DFT results

Task: estimate the LDA (rigid bands) result for the H/Ge<sub>1</sub>Si<sub>1</sub>/H slab under 1% compressive strain at an electron density of 1.5×10¹³ cm⁻².
Answer: Stark shift of the gap 51 meV